Within r2SCAN+rVV10, anatase TiO2 with 1 V for Ti and 1 N for O in 16 formula units (lowest arrangement found, stress-free, space group Pm) (remark: not checked against measurements) is found to have a smallest of the lattice parameters a, b and c of 3.765 Å, an intermediate unit-cell length of 3.797 Å, a max(a, b, c) of 9.476 Å, a cell volume per formula unit of 33.87 Å3 and a maximum displacement from an ideal lattice site of 0.26 Å.
Within r2SCAN+rVV10, lead- and fluorine-doped TiO2 anatase (1 Pb in place of titanium and 2 F in place of oxygen in 16 formula units) (lowest arrangement found, stress-free, space group P-4m2) (remark: not checked against measurements) is found to have a smallest of the lattice parameters a, b and c of 3.778 Å, an intermediate unit-cell length of 3.778 Å, a max(a, b, c) of 10.045 Å, a cell volume per formula unit of 35.85 Å3 and a maximum displacement from an ideal lattice site of 0.85 Å.